First-principles data

Calculations on P8SeS3 [P1, no. 1] with r²SCAN+D3(BJ) yield a mean S–neighbor distance (2 nearest neighbors) of 2.155 Å. With PBEsol, we obtain for Pb3Zn2S2Te3 [Cm, no. 8] a mean S–neighbor distance (2 nearest neighbors) of 2.326 Å. Calculations on PtSiS3 [C2/m] with r²SCAN+rVV10 yield a mean S–neighbor distance (2 nearest neighbors) of 2.209 Å. Calculations on BaAg2HfSe3S [P1, no. 1] with PBEsol yield a mean S–neighbor distance (2 nearest neighbors) of 2.398 Å. Calculations on Ca2Al4Se3S5 [P1] with r2SCAN yield a mean S–neighbor distance (2 nearest neighbors) of 2.265 Å. Calculations on W2SnSeS4Te [Cm, no. 8] with r²SCAN+rVV10 yield a mean S–neighbor distance (2 nearest neighbors) of 2.458 Å and a mean Se–neighbor distance (2 nearest neighbors) of 2.526 Å. Calculations on Rb2PdSeS [C2/m, no. 12] with r2SCAN yield a mean S–neighbor distance (2 nearest neighbors) of 2.401 Å and a mean Se–neighbor distance (2 nearest neighbors) of 2.495 Å.